DFT results

According to HSE06, a (010) film of Ba5ZnIn2 (about 7 Å thick (on the ordered crystal's own axes), with Ca for the outermost Ba) has an electronic DOS in a window of about ±0.2 eV centered on the Fermi energy of 0.582 states/eV per atom. At the PBEsol level, a (110) film of Zr3NbPd2 (roughly 10 Å in thickness, a {110} face of the cubic parent, outermost palladium substituted with copper) shows an electronic DOS in a window of about ±0.2 eV centered on the Fermi energy of 1.384 states/eV per atom. According to PBEsol, Ti2NiZn5 (No. 139) has an electronic DOS in a window of about ±0.2 eV centered on the Fermi energy of 0.671 states/eV per atom, a VRH shear modulus G of 50.99 GPa, an E_Hill of 134.9 GPa, an elastic modulus C11 of 177.0 GPa, an elastic modulus C12 of 87.89 GPa and an elastic modulus C13 of 113.0 GPa. According to r2SCAN, CaLaPd4Ga2 (P-6m2) has an electronic DOS in a window of about ±0.2 eV centered on the Fermi energy of 0.481 states/eV per atom. At the OFR2 level, a (10-10) film of Cu7Zn2 (ca. 12 Å thick, outermost copper exchanged for nickel) shows an electronic DOS in a window of about ±0.2 eV centered on the Fermi energy of 0.425 states/eV per atom. According to r2SCAN+SOC, the (100) surface of CuSn2 (Pnma) (8.0 Å film) has an electronic DOS in a window of about ±0.2 eV centered on the Fermi energy of 0.449 states/eV per atom. At the WC level, a Ti3V(110) slab (No. 63) (10.8-Å-thick slab) shows an electronic DOS in a window of about ±0.2 eV centered on the Fermi energy of 1.442 states/eV per atom. At the r2SCAN level, the (110) surface of Hf4O (Fdd2) (14.9 Å film) shows an electronic DOS in a window of about ±0.2 eV centered on the Fermi energy of 0.675 states/eV per atom.